According to DFT-PBEsol, diffusion of the interstitial H along the Σ3 (112)[1-10] symmetric tilt grain boundary in fluorite CoSi2 (remark: not checked against measurements) has a segregation energy from the same defect in bulk CoSi2 (negative if bound) of -0.44 eV.